First-principles data

| Formula | Symmetry | Theory | Result | experiment |
|---|---|---|---|---|
| BaTi<sub>2</sub>O<sub>5</sub> | #59 | GW (G0W0@HSE06) | calculated direct band gap 5.974 eV | - |
| epsilon-FeSi | #198 | HSE06 | calculated band-gap energy 1.48 eV | band gap = 0.06 eV (cubic, approximate, below 100 K; gap closes at higher temperature) |